{"formula": "CCCC adsorbed at the (011) face of IrSi with Si termination (axis convention b < a < c)", "xc": "rev-vdW-DF2", "remark": "this method missed its lab check", "energy of formation from CH4(g) and H2(g) [eV]": 8.26}
{"formula": "InGaZnO4 in a low-density amorphous state at 5.53 g/cm³", "case": "In atom (bonded to 6 O at 2.05 to 2.42 Å), sample 5, generated by quenching, no defect introduced", "xc": "HSE06 on r2SCAN geometries", "remark": "such values missed their lab check, which had only other elements; a learned potential made the glass", "¹¹⁵In nuclear quadrupole coupling constant (C_Q) [MHz]": 179}
{"formula": "wurtzite AlN alloyed with Mg and Ti at 8.33% and 8.33% of the cation sites, respectively", "case": "(0001) thin film under +2% biaxial strain, one quasirandom Al40Mg4Ti4N48 supercell, monodomain state", "xc": "r2SCAN+rVV10", "e33^clamped-ion [C/m²]": -0.36, "internal-strain contribution to the piezoelectric constant e33 [C/m²]": 2.73, "C33 (clamped-ion) [GPa]": 398}
{"formula": "a-SiO2 slab carrying 1.4 free OH per nm² of surface", "case": "etch step (*O)3Si(OH) + HF(g) + HF(g) → (*O)3SiF + HF(g) + H2O(g) (HF replacing OH, with a second HF as the proton's relay), Si site with initial Si-O bond lengths of 1.62, 1.64, 1.64 and 1.66 Å, cleavage of the 1.62 Å bond, 1.45 nm² surface cell", "xc": "HSE06-D3(BJ)//r2SCAN+rVV10 with a ωB97M-V cluster correction", "remark": "not checked against measurements; one patch of a glass that a learned potential made; one site of one small amorphous model; other bonds change too; the surface is metastable, as it has a lower form", "ΔE_rxn with reactants and products at infinite separation [eV]": -0.40, "ΔE (separated reactants → adsorbed products) [eV]": -1.14, "energy cost of releasing both volatile products from the surface into the gas phase [eV]": 0.74}
{"formula": "t-ZrO2:Y (P42/nmc) with 6.25% Y on the cation sublattice and 1.56% charge-compensating V_O on the O sublattice", "case": "no applied stress, one SQS realization with cell contents Zr30Y2O63", "xc": "r2SCAN+rVV10", "tr(ε∞)/3": 5.04}
{"formula": "gaseous TeI3", "case": "name: tellurium triiodide", "xc": "ωB97X-D3(BJ)", "vibrational zero-point energy [eV]": 0.045}
{"formula": "reaction Al(CH3)3* + CuCl* → Al(CH3)3Cl* + Cu* on Cu(111)", "xc": "harmonic transition-state theory on optB88-vdW//rev-vdW-DF2", "remark": "the same calculation in rev-vdW-DF2 missed its lab check on barriers; the path may rise further; a lower minimum lies just before the saddle; only an estimate, as no saddle converged", "log10 of the site-normalized forward rate constant in s⁻¹ at unit coverages, 200 °C": 11.1, "log10 of the site-normalized forward rate constant in s⁻¹ at unit coverages, 300 °C": 11.5, "log10 of the site-normalized forward rate constant in s⁻¹ at unit coverages, 400 °C": 11.8}
{"formula": "AlCpCl adsorbed on Al-terminated θ-CuAl2(001)", "xc": "r2SCAN+rVV10//rev-vdW-DF2", "remark": "the same calculation in rev-vdW-DF2 missed its lab check", "ΔE_form (ref. Al(s), CH4(g), HCl(g), H2(g)) [eV]": 4.36}